Calculated properties

Formula; Symmetry; Case; Method; Remark; Result
Sr3CaPt2Cu2Al8; Cm; -; r²SCAN; -; "ρ_calc 5.019 g/cm^3; nearest-neighbor distance averaged over all atoms 2.656 angstrom; lattice parameter a 8.365 angstrom; length of lattice vector b 14.52 angstrom; cell parameter along the c axis 6.022 angstrom; conventional unit cell angle β 110.4 deg"
Ca₃SiO₄Br₂; No. 2; (110) surface, slab thickness = 8.8 Å; GAM; -; electron affinity (EA) 2.32 eV
SrSnS₂; No. 8; -; HSE06; -; "lattice parameter a 6.000 angstrom; length of lattice vector b 5.949 angstrom; cell parameter along the c axis 6.008 angstrom; ρ_calc 4.189 g/cm^3; nearest-neighbor distance averaged over all atoms 2.719 angstrom; conventional unit cell angle β 91.57 deg"
GeSi₇C₇Sn; No. 8; -; LAK; -; D(E) averaged from about 0.4 eV below to about 0.4 eV above EF 0.072 states/eV per atom
Cu₂GeSeTe₂; No. 44; (100) surface, slab thickness = 8.5 Å; GGA-PBEsol; doubtful: this method may have relaxed the cell to another structure than the given one; D(E) averaged from about 0.2 eV below to about 0.2 eV above EF 0.553 states/eV per atom
VOs; Pm-3m; neutral V vacancy, 32-atom cell, Os-rich; r²SCAN; -; E_form 0.75 eV
TiSn₂Pt₂Se₁₀; No. 12; nanosheet, 2-layer-thick film; rev-vdW-DF2; -; electron affinity (EA) 5.43 eV
zeta-Cu₁₀Sn₃; No. 176; Pb-on-Sn substitution (Pb_Sn), 1 in every 6 substituted; r²SCAN; -; D(E) averaged from about 0.4 eV below to about 0.4 eV above EF 0.221 states/eV per atom
Mg₂ZnO₃; No. 40; -; HISS; -; calculated band-gap energy 4.47 eV
Li₅CuO₄; No. 12; neutral Li vacancy (V_Li) (site 2 of 3), 40-atom cell, μi = μi(pure element); vdW-DF-cx; doubtful: it includes the strain energy of another functional's geometry; E_form 3.80 eV
Sc2BiSbO8; Cmmm; (010) surface, 6.9 Å film; HISS; -; electron affinity (EA) 5.87 eV
VMoO5; P4/n; Fe substituting for V, 1 in 4; r2SCAN+rVV10; -; "lattice parameter a 6.567 angstrom; average distance from the dopant site to its nearest neighbor 1.759 angstrom"
Ti4MoIr3; I4/mmm; -; GGA-PBEsol; -; "D(E) averaged from about 0.2 eV below to about 0.2 eV above EF 0.535 states/eV per atom; G_VRH 83.59 GPa; E_Hill 224.4 GPa; c11 370.3 GPa; c12 163.2 GPa; c13 166.3 GPa"
SrPt₄Ga₂; No. 136; -; HSE06; -; D(E) averaged from about 0.4 eV below to about 0.4 eV above EF 0.313 states/eV per atom
SrRhCoSi2; I-4m2; (100) surface, 4.0 Å film; r²SCAN; -; "nearest-neighbor distance averaged over all atoms 2.427 angstrom; distance between the top and bottom atomic planes of the slab 2.235 angstrom; shortest nearest-neighbor distance 2.242 angstrom"
PdAuAg₄; No. 12; (100) surface, slab thickness = 17.0 Å; HSE06; -; D(E) averaged from about 0.2 eV below to about 0.2 eV above EF 0.220 states/eV per atom
LiLuF₄; No. 88; (001) surface, slab thickness = 10.5 Å; r2SCAN+SOC; -; electron affinity (EA) 1.60 eV
BeAg₂I₄; No. 121; -; r2SCAN+D4+SOC; doubtful: it includes the strain energy of another functional's geometry; formation energy per atom -0.62 eV/atom
MgScRuIrZn₂; No. 1; -; PET-OMat-S (machine-learned potential); -; "G_VRH 49.30 GPa; E_Hill 130.3 GPa; largest normal-mode wavenumber at the simulation cell's Brillouin-zone center 323.5 cm⁻¹; excess enthalpy over a mechanical mixture of Amm2 Mg₂RuIrZn₂ and Amm2 Sc₂RuIrZn₂ -11.61 meV per atom; νH 0.321; isotropic aggregate VP 4.630 km s⁻¹"
WTiMo₂S₈; No. 25; -; optB88-vdW; -; D(E) averaged from about 0.4 eV below to about 0.4 eV above EF 0.305 states/eV per atom
Y₂NiGa; No. 123; -; PBEsol+DMFT; -; "maximum long-time d-shell magnetic moment in the paramagnetic phase 0.120 μB; instantaneous d-shell moment (maximum over sites) 1.028 μB; quasiparticle mass enhancement factor m*/mb 1.157"
MgZnO₂; No. 122; neutral O vacancy (V_O), in-plane strain: +0.75% biaxial, plane: (001), cell size: 32 atoms, μi = μi(pure element); SCAN; doubtful: it includes the strain energy of another functional's geometry; E_form 5.32 eV
LiSr₂SiO₄F; No. 11; Na-on-Li substitution (Na_Li), 1 in every 4 substituted; B1WC; -; "calculated width of the largest electronic gap close to EF 6.225 eV; calculated energy gap between occupied and unoccupied states 6.225 eV"
InGaAsSb; No. 115; -; r²SCAN; -; "lattice parameter a 4.322 angstrom; cell parameter along the c axis 12.30 angstrom"
AuSn2Sb; R-3m; (11-20) surface, 8.4 Å film; LDA; doubtful: it includes the strain energy of another functional's geometry; surface energy 0.76 J m⁻²
MnFe5Co2; Cmm2; -; r²SCAN; doubtful; formation energy per atom 0.01 eV/atom
V₃Cu₂; No. 139; -; optB86b-vdW; -; D(E) averaged from about 0.2 eV below to about 0.2 eV above EF 0.753 states/eV per atom
ramsdellite TiO₂; -; Cu-on-Ti substitution (Cu_Ti), 1 in every 8 substituted; HSE06; -; substitutional energy 10.73 eV
TiZr₂N; No. 12; -; optB88-vdW; -; D(E) averaged from about 0.4 eV below to about 0.4 eV above EF 0.790 states/eV per atom
Ba₂Cu₂O₃; No. 12; (100) surface, slab thickness = 12.9 Å; r2SCAN+D4; -; surface energy 0.62 J m⁻²
AlBiTaNbO₈; No. 3; -; HSE06; -; "onset energy of strong light absorption (abs. coeff. 10/μm) 4.095 eV; reflectivity R(λ = 589 nm) 15.78 %; n at 589 nm 2.318; imaginary part of the refractive index at 589 nm 0.000; n at 193 nm 2.492; imaginary part of the refractive index at 193 nm 1.118"
Pb3SnS4; P21/m; neutral S vacancy (next to 5 Pb and 1 Sn), 32-atom cell, from the pure elements; GGA-PBEsol; -; E_form 2.11 eV